r2SCAN meta-GGA predicts that TaNb₂AsO₁₀ in Pm has a mean bond length between the As site and its 5 nearest neighbours of 1.781 Å.
DFT (PBE) predicts that As₂SiO₅ in Cmc2₁ (on the lattice of Sb2SiO5) (remark: doubtful) has a mean bond length between the As site and its 5 nearest neighbours of 2.232 Å.